Simulation summary

According to rigid-ion Morse (force field), ilmenite-type MgGeO3 (R-3) (remark: doubtful: it includes the strain energy of another functional's geometry) has an energy relative to the P4mm structure of -294.4 meV/atom.